{"formula": "KMoPO5Cl", "sg": "P4/nmm", "case": "(100) slab, 12.9 Å thick film", "xc": "rMS-RPBEl", "ionization potential [eV]": 5.23}
{"formula": "ordered Mg2In2.5Ga0.5", "sg": "P4/mmm", "case": "(101) slab, 12.8 Å thick film", "xc": "hybrid DFT (HSE06)", "remark": "doubtful: the cells may differ in a second way, such as a distortion that only some of them made, so their differences needn't come from the stated change", "workfunction [eV]": 3.70}
{"formula": "Co4PtNi8", "sg": "C2/m", "xc": "DFT (r2SCAN)", "atomic volume [Å³ per atom]": 11.0}
{"formula": "BaLu2O4", "sg": "I4_1/amd", "case": "phosphorus substituting for oxygen (P_O), 1 in every 16 substituted", "xc": "DFT-PBEsol", "substitution energy [eV]": 6.07}
{"formula": "Fe3CoPt4", "sg": "P4/mmm", "case": "(110) surface, 3.8 Å film", "xc": "DFT (r2SCAN)", "specific surface energy [J/m²]": 2.22}
{"formula": "inverse Heusler Fe2CoGe", "xc": "MACE-MPA-0 (machine-learned potential)", "lowest q = 0 optical phonon frequency ν_opt (minus sign if imaginary) [cm-1]": 204.7}
{"formula": "Mo4Cr3", "sg": "Cmmm", "case": "tungsten substituting for molybdenum (W_Mo) (14-fold site), 1 in every 16 substituted", "xc": "PET-OMat-S (machine-learned potential)", "substitution energy [eV]": 0.03}
{"formula": "WIr2Al", "sg": "P4/mmm", "xc": "DFT-PBEsol", "elastic stiffness coefficient c13 [GPa]": 207.3, "elastic stiffness coefficient c33 [GPa]": 424.0, "elastic stiffness coefficient c44 [GPa]": 204.5, "Poisson's ratio νH in the Hill approximation": 0.253, "isotropic aggregate VP [km/s]": 5.498, "vt (polycrystal) [km/s]": 3.160}
{"formula": "NbMoN2", "sg": "P-31m", "xc": "DFT (LDA)", "remark": "doubtful: it includes the strain energy of another functional's geometry", "ΔHf [eV/atom]": -1.36}
{"formula": "PdNi2", "sg": "Immm", "case": "(100) slab, 6.5 Å thick film", "xc": "MEAM (force field)", "specific surface energy [J/m²]": 1.82}
{"formula": "Al4S4TeSe", "sg": "Cm", "xc": "rev-vdW-DF2", "atomic volume [Å³ per atom]": 22.4}
{"formula": "ordered Mg0.2Cd0.2Zn0.6Te", "sg": "Imm2", "case": "(010) slab, 8.8 Å thick film", "xc": "hybrid DFT (HSE06)", "specific surface energy [J/m²]": 0.27}